Calculated properties

| Compound | Space group | System | Method | E(ε) − E(0) [meV per atom] | Mean in-plane stress (negative in compression) [GPa] |
|---|---|---|---|---|---|
| ordered Sc₀.₄In₀.₂Al₀.₄N | R-3m, No. 166 | ε_biax = -3.6% in the (0001) plane | r2SCAN | 50.58 | -22.66 |
| Cd₄Co | I4/m, No. 87 | ε_biax = +1.5% in the (001) plane | PET-OMat-S (machine-learned potential) | 1.062 | 0.512 |